Simulation summary

At the r2SCAN+D3(BJ)-ATM level, AlScZn$_3$S$_6$ (space group R3m) shows a formation enthalpy of -1.21 eV atom⁻¹.
According to r²SCAN, NaHClBr (space group Cm, No. 8) has a cell volume per atom of 25.7 Å³/atom.
At the PBEsol+SOC level, Fr2RbBiF6 (space group Fm-3m) (remark: doubtful: it includes the strain energy of another functional's geometry) shows a formation enthalpy of -2.59 eV atom⁻¹.
According to HLE17, Rb$_{3}$AuI$_{2}$ (space group Immm, No. 71) has a m$_{h}$* (harmonic average over directions) of 3.617 m_e.